First-principles data

At the PBE level, InAl3N2As2 (No. 156) (remark: doubtful: the cell and its end members may not have kept one structure) shows a mixing energy relative to Al2NAs and In2NAs in the P3m1 structure of -12.48 meV/atom.
At the PBE+D3(BJ) level, In3AlN2As2 (No. 156) (remark: doubtful: it includes the strain energy of another functional's geometry) shows a mixing energy relative to Al2NAs and In2NAs in the P3m1 structure of 96.40 meV/atom.